DFT results

[RPBE//r2SCAN+rVV10] hydroxylated anatase TiO2(001) with 4.7 terminal OH/nm², reaction O-Ti(OiPr)3* → O-Ti(OH)(OiPr)2* + MeCH=CH2 (alkene elimination; following O-H* + Ti(OiPr)4 → O-Ti(OiPr)3* + iPrOH; the grafted Ti is bonded to one O and one OH of the surface), surface cell area 1.28 nm² (remark: not checked against measurements; the forward barrier counts from a state in which a bond has already changed): forward barrier from an intermediate state = 1.86 eV, reverse barrier height with respect to the products in their adsorbed state = 0.95 eV
[DFT (r2SCAN)] monoclinic Al7BN8 in No. 8, nickel dopant on a boron site, atomically ordered alloy: distance between Ni and its nearest neighbor N in the -2 charge state = 2.03 angstrom, off-center displacement of Ni (charge state -2) = 0.31 angstrom
[r2SCAN+rVV10] adsorbate-free Rh(111), reaction MoCl4* → MoCl3* + Cl* (further dissociation; following MoCl5 → MoCl4* + Cl*; the grafted Mo is bonded to three Rh of the surface), surface cell area 0.99 nm² (remark: r2SCAN+rVV10's magnetism here may be an artefact): zero-point energy correction to the activation energy = -0.01 eV, ΔE_ZPE of the reaction = -0.01 eV
[rev-vdW-DF2] an adlayer of EtCp on Ir(100), 1.19 nm² cell (remark: not checked against measurements): E_f per adsorbate at 0.8 nm⁻² (average, referenced to CH4(g) and H2(g)) = 3.89 eV, E_f per adsorbate at 1.7 nm⁻² (average, referenced to CH4(g) and H2(g)) = 3.95 eV, E_f per adsorbate at 2.5 nm⁻² (average, referenced to CH4(g) and H2(g)) = 4.13 eV, E_f per adsorbate at 3.4 nm⁻² (average, referenced to CH4(g) and H2(g)) = 4.46 eV
[r2SCAN+rVV10] m-Hf0.5Zr0.5O2 (010) slab in vacuum (P21/c, 6 cation layers), Hf and Zr ordered on alternate planes, each surface having 1 × (2 N in place of 3 O) per 27 Å² (remark: not checked against measurements): surface stress along the 5.11 Å cell edge (tensile positive) = -5.45 N/m, surface stress ⊥ 5.11 Å cell edge (+ tensile, − compressive) = -2.82 N/m, absolute value of the shear surface stress τxy with x parallel to the 5.11 Å lattice vector = 2.93 N/m
[r2SCAN+rVV10] antipolar orthorhombic (Pbca) ZrO2 with Ca on 6.25% of the cation sites and compensating vacancies on 3.12% of the O sites, clamped to the polar phase's (111) plane at 0% biaxial strain, in its own lowest orientation, one quasi-random Zr30Ca2O62 cell (remark: not checked against measurements; the polar phase is strongly distorted): energy referenced to the polar Pca21 film = -11.9 meV per formula unit
[hybrid DFT (HSE06)] near-interface N vacancy with incorporated H in the Si3N4/Si(001) stack, distance from interface 1 into the amorphous Si3N4: 3.7 Å (remark: one site in one model; the passivant doesn't stay bonded at the defect; its depth differs with its charge): spin-only total magnetic moment of the supercell, charge state +2 = 0.00 μ_B, shortest bond length of the H atom, to N, charge state +2 = 1.023 angstrom, intrinsic atomic orbital charge, H atom, q = +2 = 0.33 e
[ωB97M-V/SMD//B3LYP-D4] second activated complex formed as HF splits the aluminum–oxygen bond of AlCl2(H2O)-OAl(OH)2(H2O) (a cluster mimicking Al2O3) in aqueous solution, 3 further explicit waters, etchant at 1 mol/L, a path on which the metal first binds the new group; at this point: Al-O breaks: Al-O WBO (bond to leaving group) = 0.09, IAO partial charge of the central Al = 1.25 e, IAO charge on the leaving O = -0.90 e